Q: What does r2SCAN+rVV10 give for the reaction SiMe2(NMe2)2 → C6H17N2Si* + H* (by C-H scission, on the surface's metal atoms; SiMe2(NMe2)2 = bis(dimethylamino)dimethylsilane) on clean TiN (100) facet (cell footprint 1.16 nm²)?
A: The Bader charge of the reacting Ti atom at the transition state is 1.83 e, the Bader charge of the reacting C atom at the transition state is -1.06 e and the Bader charge of the reacting H atom at the transition state is -0.22 e.